Simulation summary

Calculations on rhombohedral TaZrCN in #160 (+1.5% biaxial strain parallel to (0001)) with PBE yield a density of states within about 0.2 eV of the Fermi level of 0.318 states/eV per atom, a mean Fermi velocity of 7.250 10⁵ m/s, an energy relative to the unstrained cell of 8.119 meV/atom and a mean in-plane stress, positive in tension of 7.456 GPa.

With LDA, we obtain for trigonal ScBP2 in #164 (+1.5% strain along [0001], no Poisson relaxation) a density of states within about 0.2 eV of the Fermi level of 0.485 states/eV per atom.

With WC, we obtain for Ni2Cu5 in C2/m (-3% biaxial strain in the (001) plane) a density of states within about 0.2 eV of the Fermi level of 0.591 states/eV per atom.

With PBE, we obtain for rock-salt ZrC in Fm-3m a density of states within about 0.2 eV of the Fermi level of 0.154 states/eV per atom, a mean Fermi velocity of 5.577 10⁵ m/s, a Drude plasma energy (mean over directions) of 3.148 eV and a resistivity times mean free path, ρλ (mean over directions) of 31.80 10⁻¹⁶ Ω m².